Simulation summary

At the r2SCAN+U+rVV10 level, KHg2MnBr8 (P-1) shows a volume per atom of 30.8 A^3/atom. According to r2SCAN+U+rVV10, C2H14F2Fe2N2O10S2 (P-1) has a mean F Bader volume of 13.7 Å³. At the r2SCAN + spin-orbit coupling level, LaBi2O4F (P4/mmm) shows a SOC-induced valence-band spin splitting of 0.00 meV, a spin-splitting coefficient αVB of 0.00 eV Å, a spin-splitting energy ΔE (CB) of 0.00 meV and a SOC-induced spin-splitting parameter α (conduction band) of 0.00 eV Å. According to r2SCAN+U, SrMo2O2(P2O7)2 (P21/c) has a conduction-band effective mass along b of 44 mₑ. At the r2SCAN+rVV10 level, C7H10ClN (Pca21) shows an enthalpy of formation of -0.20 eV/atom. According to DFT-r2SCAN, DyNiZn (P-62m) has a dip position in the reflection spectrum of 540 nm and a R_min at the reflectivity dip of 53 %. According to r2SCAN+rVV10, C16H16CuN2O5 (P-1) has a ∂Eg/∂p of -5.3 meV/GPa, a calculated hydrostatic deformation potential of the gap (dE_g/dlnV) of 0.07 eV, a calculated slope of the minimum direct gap vs. ln(V/V0) of 0.12 eV and a bulk modulus −V(∂P/∂V) of 13.5 GPa. According to r2SCAN+rVV10, Ag3AlSe3 (P21/c) has an enthalpy of formation of -0.43 eV/atom. At the DFT-r2SCAN level, Y3MgZn4 (R-3m) shows a (ρλ)_max (worst transport axis) of 23.1 ×10⁻¹⁶ Ω m². According to r2SCAN+U, MgMn5Ti(PO4)6 (P1) has a Ti quadrupolar coupling magnitude of 13.3 MHz and a highest-frequency Ti NQR line of 2.67 MHz. According to r2SCAN+rVV10, CsYCoS3 (Cmcm) has an enthalpy of formation of -1.62 eV/atom. According to DFT-r2SCAN, MgAu2In2 (Pmmn) has a nearest-neighbour Au–In distance of 2.80 angstrom and a nearest-neighbour Mg–Au distance of 2.81 angstrom. According to r2SCAN shifted to the HSE06 gap, CuGaMo2O8 (C2/c) has a refractive index along the b axis at 589 nm of 2.97, a n(589 nm) at 27° from c of 3.51 and a n (λ = 589 nm, E at 27° to a) of 3.93. At the DFT-r2SCAN level, Sc8PtAl2 (Immm) shows a mean Sc Bader volume of 14.9 Å³, a mean Pt Bader volume of 40.4 Å³ and a mean Al Bader volume of 39.1 Å³. At the DFT-r2SCAN level, AcScPd2Ga2 (P-3m1) shows a reflectance (λ = 450 nm) of 43 %, a reflectance (λ = 550 nm) of 42 %, a reflectance (λ = 633 nm) of 48 % and a reflectance (λ = 650 nm) of 52 %. According to GW (G0W0 from r2SCAN), CaB2C2 (I4/mcm) has a calculated band gap of 1.02 eV.